First-principles data

RPBE//rev-vdW-DF2 gives CCHCHC(O)CCHCHC* → CCHCHCCO* + CHCHC* on Pt(111) (remark: not checked against measurements) an energy change of the surface reaction, each species adsorbed on its own of -0.35 eV.
r²SCAN on r²SCAN+rVV10 geometries predicts that the reaction Si-N + H2 → Si-H + H-N of one molecule with one Si-N bond in a-SiCN:H with 21 at.% H (modeled as Si46N32C26H28) (one 1.87 Å bond picked for low TS energy and forming Si–N–Si angles of 108° and 133°, with 3 N and 1 C on the attacked Si and 3 Si on the leaving N) (remark: the same calculation in r2SCAN+rVV10 missed its lab check on reaction energies; the glass is a bond-switching model; this glass's gap and easiest reactions may be those of defects) has an energy of the product minus that of the free molecule plus the empty glass of -0.67 eV.